Q: What does LAK ΔSCF on r2SCAN geometries give for an In atom (with a share of the trapped electrons; neighbours O at 2.13, 2.14, 2.25 and 2.31 Å; nearest metal In at 3.00 Å; 4.82 Å from the defect) at an O vacancy holding one H (charge -1; as H on metal; the missing O was bonded to 2 In and 2 Zn; nearest metals Zn at 1.9 Å, Zn at 2.0 Å, In at 2.2 Å, In at 2.4 Å and Zn at 3.3 Å) in amorphous indium-zinc oxide (1:2 In:Zn) (remark: not checked against measurements; a learned potential made the glass; it may ionize in a larger cell; metals trap two of the electrons, and in HSE06 such forms are almost never as stable as charge +1; without the cell's charged background, about 0.2 eV higher per unit of positive charge)?
A: The indium 3d core-level binding energy minus its mean value in the film without defects is -0.71 eV.

Q: What does r2SCAN + one-dimensional multiphonon theory with HSE06 coupling give for interstitial O in α-quartz SiO2 (P3221) (net spin 1 μB at charge -1 and 0 μB at charge -2, in a metastable form at charge -2) (remark: the carrier changes its orbital on the way; the repulsion is overstated; depends on where the coupling is taken; such values missed their lab check badly, and real capture can be far faster)?
A: The direct nonradiative multiphonon electron capture cross section at T = 300 K, initial charge state -1 is 3.2e-19 cm².

Q: What does r2SCAN+SOC + Boltzmann transport give for tetragonal pentamolybdenum trisilicide (remark: the same calculation in r2SCAN missed its lab check; the mean free path is too short for Boltzmann transport to be reliable)?
A: The a-axis phonon-limited resistivity at 673 K is 104 uOhm cm, the electrical resistivity due to phonon scattering at 673 K, current along c is 121 uOhm cm and the orientationally averaged phonon-limited resistivity at 673 K is 109 uOhm cm.

Task: estimate the transition-state theory with Eckart tunneling on PW6B95-D3(BJ)//ωB97X-D3(BJ) result for the gas-phase oxidative addition Ni(PF3)3 + NH3 → NiH(NH2)(PF3)3 (remark: the same calculation in ωB97M-V missed its lab check on rates; needs a change of spin, so may be far slower; may be far slower at low pressure; a path in another spin may be far faster).
Answer: log10 of the high-pressure-limit rate constant (cm³ molecule⁻¹ s⁻¹) for the triplet pathway at 100 °C -48.7, log10 of the high-pressure-limit rate constant (cm³ molecule⁻¹ s⁻¹) for the triplet pathway at 200 °C -41.1, log10 of the high-pressure-limit rate constant (cm³ molecule⁻¹ s⁻¹) for the triplet pathway at 300 °C -36.1 and log10 of the high-pressure-limit rate constant (cm³ molecule⁻¹ s⁻¹) for the triplet pathway at 400 °C -32.5

Q: What does DD-PBE0 on HSE06 geometries give for the tin–vacancy complex (Sn_Si–V_Si) in c-elemental silicon (charge 0, spin 1, about D3d symmetry, nucleus: Si with 4 Si at 2.35 to 2.36 Å, 3.89 Å from the atom with the most spin, mean of 12 alike) (remark: the ground state is unsure; the isotropic part lacks core polarization)?
A: The isotropic hyperfine constant a(²⁹Si) is -3.50 MHz and the anisotropic part b of the silicon-29 hyperfine interaction (where A∥ = a + 2b) is -1.40 MHz.

Task: estimate the scalar-relativistic PBE0 result for an isolated neutral Rb–Pb atom pair (lowest state found, E(AB) − E(A) − E(B)) (remark: not checked against measurements).
Answer: interatomic potential energy U(r) at r = 0.35 Å 10316.7 eV, interatomic potential energy U(r) at r = 0.4 Å 7125.4 eV, interatomic potential energy U(r) at r = 0.45 Å 5012.3 eV, interatomic potential energy U(r) at r = 0.5 Å 3577.2 eV, interatomic potential energy U(r) at r = 0.6 Å 1957.3 eV and interatomic potential energy U(r) at r = 0.7 Å 1154.6 eV

Q: What does r2SCAN give for wurtzite Ga0.75Sc0.25N with Gd on 4.17% of the cation sites (stress-free, one quasi-random Ga34Sc12Gd2N48 cell, uniform polarization reversal through the layered hexagonal structure)?
A: The spontaneous polarization Ps (half the switched charge along c) is 117.5 μC cm⁻².

Task: estimate the r2SCAN+rVV10 with HSE06 band edges result for a rhenium dopant on a molybdenum site (Re_Mo) in 2H-molybdenum(IV) telluride (P6₃/mmc, #194) (remark: such peaks were too low in GaN).
Answer: emission peak energy for radiative hole capture in charge state 0 0.70 eV

Task: estimate the r2SCAN+rVV10 on rescaled r2SCAN geometries result for a fluorine interstitial (Fᵢ) in tantalum(III) nitride (TaN) (P6̄m2, #187) (most stable position, F coordination: 3 Ta + 6 N, F precursor: HF, by-product: H₂) (remark: not checked against measurements).
Answer: heat of solution without zero-point correction 3.63 eV and E_sol incl. r2SCAN ZPE 3.63 eV

Task: estimate the rev-vdW-DF2 result for the reaction CH3OH* + F* → CH3O* + HF* on Mo(110).
Answer: O–H distance in the transition state, breaking bond 1.91 Å, H-F bond length in the transition state (forming bond) 0.96 Å, abs(ν_imag) at the TS, rigid slab 284 cm⁻¹, Bader charge on the adsorbate in the transition state (net) -0.71 e and zero-point energy contribution to the forward activation barrier -0.07 eV

Task: estimate the r2SCAN+rVV10 result for Nd-doped tetragonal (P42/nmc) HfO₂ with Nd on 12.5% of cation sites and compensating vacancies on 3.12% of O sites (zero pressure, one Hf₂₈Nd₄O₆₂ SQS) (remark: the tetragonal cell is distorted, and is tetragonal only on average).
Answer: effective coordination number of Nd 7.6, average first-shell bond length of Nd 2.397 Å, effective coordination number of Hf 6.7, average first-shell bond length of Hf 2.141 Å, effective coordination number of O 3.4 and average first-shell bond length of O 2.159 Å

Q: What does scalar-relativistic Hartree-Fock give for an isolated pair of neutral F and Ru atoms (lowest electronic state found, spin-unrestricted) (remark: unlike r2SCAN's)?
A: The number of spin-up minus spin-down electrons with the atoms 0.6 Å apart is 3, the number of spin-up minus spin-down electrons with the atoms 0.7 Å apart is 3, the number of spin-up minus spin-down electrons with the atoms 0.8 Å apart is 3, the number of spin-up minus spin-down electrons with the atoms 0.9 Å apart is 3, the number of spin-up minus spin-down electrons with the atoms 1 Å apart is 3 and the number of spin-up minus spin-down electrons with the atoms 1.1 Å apart is 3.